Simulation summary

DFT-r2SCAN predicts that SnMnCu₂Te₄ (I4̄2m) has a bulk elastic modulus of 48 GPa.
r2SCAN+rVV10 predicts that Rb4SeS (P4/mmm) has a bulk elastic modulus of 17 GPa.
DFT-r2SCAN gives TiCu₄Te₄ (R3m) a bulk elastic modulus of 45 GPa.
DFT-PBEsol predicts that ε-Hf₃N₂ has a bulk elastic modulus of 222 GPa.
r2SCAN+rVV10 predicts that GdS₂H (P2₁/c) has a bulk elastic modulus of 56 GPa.
r2SCAN+rVV10 predicts that potassium calcium carbonate fluoride (KCa(CO₃)F) (P6̄m2) has a bulk elastic modulus of 63 GPa.
r2SCAN+D4 gives Bi₂SbTe₂ (C2/m) a bulk elastic modulus of 26 GPa.
DFT-r2SCAN gives Dy₄PbTe₃ (Cmmm) a bulk elastic modulus of 63 GPa.
DFT-r2SCAN gives DyPd5Ge (P4/mmm) a bulk elastic modulus of 150 GPa.
DFT-r2SCAN predicts that FeNbSi₂ (Pbam) has a bulk elastic modulus of 179 GPa.
DFT-r2SCAN gives PtNi₄La (F4̄3m) a bulk elastic modulus of 140 GPa.
DFT-r2SCAN gives SnInPd₄Mn₂ (R3̄m) a bulk elastic modulus of 139 GPa.
r2SCAN+rVV10 predicts that columbite-type cadmium metavanadate has a bulk elastic modulus of 141 GPa.
DFT-r2SCAN predicts that MgCu₂SiTe₄ (I4̄2m) has a bulk elastic modulus of 52 GPa.
DFT-r2SCAN predicts that NiNbP (Pnma) has a bulk elastic modulus of 234 GPa.
DFT-r2SCAN predicts that Al₅Ba₄ (P6₃/mmc) has a bulk elastic modulus of 29 GPa.
DFT-r2SCAN gives Al₅Ag₃Ba (Cmcm) a bulk elastic modulus of 71 GPa.
DFT-r2SCAN predicts that NiW₂B₂ (Immm) has a bulk elastic modulus of 348 GPa.
DFT-r2SCAN predicts that Ca2Zn6Si3 (P-62m) has a bulk elastic modulus of 73 GPa.
r2SCAN+rVV10 predicts that SnIrCa (Pnma) has a bulk elastic modulus of 102 GPa.
DFT-r2SCAN predicts that Ga₂Ti₆C (P3̄m1) has a bulk elastic modulus of 132 GPa.
r2SCAN+rVV10 predicts that Sb₄Te₂Se (R3̄m) has a bulk elastic modulus of 33 GPa.
DFT-r2SCAN gives MgNb2O6 (C2/m) a bulk elastic modulus of 115 GPa.
DFT-r2SCAN predicts that Rh₃HoAs₂ (C2/m) has a bulk elastic modulus of 173 GPa.
DFT-r2SCAN predicts that Mn₃TaHf₂ (P6₃/mmc) has a bulk elastic modulus of 108 GPa.
DFT-r2SCAN predicts that Ba₂Cd₂P₂O₁₁Te (P2₁/c) has a bulk elastic modulus of 54 GPa.
DFT-r2SCAN predicts that Hf₁₅CrO₃₂ (Cm) has a bulk elastic modulus of 245 GPa.
DFT-r2SCAN predicts that Sn₂NiNb₄ (I4/mcm) has a bulk elastic modulus of 115 GPa.
DFT-r2SCAN gives Li₄OBr₂ (I4/mmm) a bulk elastic modulus of 34 GPa.
DFT-r2SCAN predicts that Mo₂Sc₃Si₃ (P6₃/mcm) has a bulk elastic modulus of 147 GPa.
DFT-PBEsol gives Hf₅Si₃ (P6₃/mcm) a bulk elastic modulus of 149 GPa.
DFT-r2SCAN predicts that suolunite (Ca₂Si₂O₅(OH)₂·H₂O) has a bulk elastic modulus of 65 GPa.